crystal  symmetry  system  method  lattice constant a [Å]  lattice constant b [Å]  lattice constant c [Å]  density [g/cm³]  mean distance to the nearest neighbour [Å]  shortest distance from N to its first shell of neighbours [Å]
MnSnN2  C2/m, No. 12  under biaxial strain of +0.8% in the (010) plane  PBE  5.587  3.219  5.659  6.955  2.271  2.255